{"compound": "YScInN3", "space_group": "Imm2", "system": "(100) surface, 5.0 Å film", "method": "PET-OMat-S (machine-learned potential)", "E_surf [J/m2]": 2.2}